First-principles data

We ran rev-vdW-DF2 on Ti(N(CH3)2)2(HCl)(NH2)Cl adsorbed on N/Ti-terminated TiN(100) and found that its longest Ti-Cl bond length within the adsorbate is 2.94 Å and its Cl-H bond length within the adsorbate is 1.32 Å. When surface-bound Ti(CH2)Cl3 on silicon-terminated C54-TiSi2(111) is calculated with rev-vdW-DF2, the longest Ti-Cl bond length within the adsorbate is 2.27 Å. We ran rev-vdW-DF2 on Ti(N(CH3)2)Cl2 on the Al termination of Al3Ti(110) and found that its longest Ti-Cl bond length within the adsorbate is 2.39 Å. When Ti(CH3)Cl2/γ-TiAl(110) (Al-terminated) is calculated with rev-vdW-DF2, the longest Ti-Cl bond length within the adsorbate is 2.46 Å.